Simulation summary

the aqueous oxidation of the Si-Si bond of SiH3-SiH3 (a cluster model of silicon) by HO2⁻, 6 further explicit waters, etchant at 1 mol/L, multistep oxidation by PBE0-D3(BJ)/SMD//B3LYP-D4 (remark: this method missed its lab check; the change with temperature is unreliable) → log10(k_Eyring/s⁻¹) per bond at 80 °C with 1 mol/L etchant 3.1
a single Mg adatom on W(100) by transition-state theory on PBEsol with r2SCAN+rVV10's prefactor (remark: the same calculation in r2SCAN+rVV10 missed its lab check on barriers) → single-path hopping rate in the most favorable direction at 25 °C 3500 s⁻¹, single-path hopping rate in the most favorable direction at 100 °C 240000 s⁻¹, single-path hopping rate in the most favorable direction at 250 °C 3e+07 s⁻¹, single-path hopping rate in the most favorable direction at 400 °C 4.4e+08 s⁻¹
amorphous InGaO_x (In/Ga = 3/1), O atom (bonded to 3 In and 1 Ga; 3.74 Å from the defect) at interstitial H (charge -1; as a hydroxyl; nearest metals In at 2.6 Å, In at 2.6 Å, In at 3.0 Å, In at 3.0 Å and Ga at 3.2 Å) by r2SCAN (remark: not checked against measurements; a learned potential made the glass; it may ionize in a larger cell; metals trap two of the electrons, and in HSE06 such forms are almost never as stable as charge +1; includes a lasting rearrangement of the glass; without the cell's charged background, about 0.2 eV higher per unit of positive charge; with the core hole its sign may differ) → initial-state chemical shift of the O 1s binding energy from its mean in the defect-free film 0.45 eV, initial-state chemical shift of the O 1s XPS binding energy from the same atom's defect-free value -0.12 eV
β-Si3N4(0001) with a density of 6.0 nm⁻² F and 6.0 nm⁻² NH, recoil ejection of SiF from the surface, kick 50° from the outward normal at a random open azimuth to the group SiF as a whole, which has 3 Si-N bonds to the surface and whose Si lies 1.28 Å below the highest atom, 1.50 nm² cell at 0 K, one trajectory after a recoil of 27.73 eV by r2SCAN molecular dynamics → atomic-sphere magnetic moment of the SiF group at t = 7.63 fs 0.00 μB, atomic-sphere magnetic moment of the SiF group at t = 16.32 fs 0.29 μB, atomic-sphere magnetic moment of the SiF group at t = 26.3 fs 0.34 μB, atomic-sphere magnetic moment of the SiF group at t = 38.73 fs 0.26 μB, atomic-sphere magnetic moment of the SiF group at t = 53.32 fs 0.01 μB, atomic-sphere magnetic moment of the SiF group at t = 70.2 fs 0.03 μB
barium fluoride (Fm-3m), fluorite-type structure, in tension along [111], other stresses relaxed by r2SCAN → lateral strain in the [1-10] direction at 15% elongation -3.3 %, lateral strain in the [1-10] direction at 17.5% elongation -3.6 %, lateral strain in the [1-10] direction at 20% elongation -3.8 %
calcium and silicon co-doped zinc blende Al0.75Sc0.25N, 2.08 at.% Ca and 2.08 at.% Si on the cation sublattice, stress-free, one quasi-random Al34Sc12SiCaN48 cell by PBEsol (remark: not checked against measurements) → energy above the wurtzite phase 101.6 meV per formula unit
wurtzite cadmium(II) sulfide, Re_Cd by r2SCAN+rVV10 (remark: the spin is unsure) → unpaired-electron count n_unp at a net charge of +3 2, unpaired-electron count n_unp at a net charge of +2 1, unpaired-electron count n_unp at a net charge of +1 0.0, m_loc(Re), q = +3, PAW-sphere projection 1.34 μB, m_loc(Re), q = +2, PAW-sphere projection 0.71 μB
InAlP2 (P-4m2), As on Al's site, with the pure elements as reservoirs by HSE06 (remark: not checked against measurements) → defect formation energy with EF halfway between the VBM and CBM 3.21 eV, most stable charge state with the Fermi level at midgap 0.00 e, formation energy (charge +2, Fermi level at VBM) 1.43 eV, formation energy (charge +1, Fermi level at VBM) 2.15 eV, formation energy (charge 0, Fermi level at VBM) 3.21 eV, formation energy (charge -1, Fermi level at VBM) 5.29 eV
a-SiO2 with CH3 bonded to surface Si at 4.1 groups/nm², C atom (in C12H28HfO4; bonded to H, O and 2 C; one of 4 alike) of reacted Hf(OiPr)4 (split into C9H21HfO3 (on O) and C3H7O (on Si)), coverage 0.34 per nm² by HSE06 ΔSCF on r2SCAN+rVV10 geometries (remark: not checked against measurements; one small patch, and a learned potential made the glass; other products may be lower) → core-level C 1s binding-energy shift (relative to C bonded to H, O and 2 C in gaseous Hf(OiPr)4) -0.40 eV
hydroxylated monoclinic ZrO2(001) (7.5 nm⁻² bridging OH), etch step HBr(g) → Br (on 1 Zr) + H (on 1 O) (HBr splitting its H-Br bond, starting over Zr and O), 1.07 nm² cell by HSE06-D3(BJ)//r2SCAN+rVV10 (remark: not checked against measurements) → E(product) − E(separated reactants) -1.71 eV
adsorbate-free Pt (111) facet, O atom (bonded to C, and to Pt of the surface) of intact adsorbed HCOOH, coverage 0.94 per nm² by r2SCAN+rVV10 → O–C bond length 1.23 Å, adsorbate–surface O–Pt bond length 2.18 Å, vertical distance above the highest heavy atom of the adsorbate-free surface 2.2 Å
bare (0001)-oriented Ru, band of the wag of CH2 bonded to three Ru (one mode per cell) at the reacting site after the step Me* → CH2* + H* (earlier: Me is adsorbed alone), 1.0 nm² cell by r2SCAN+rVV10 (remark: such values missed their lab check in r2SCAN+rVV10; the product may have lower forms) → harmonic wavenumber 677 cm-1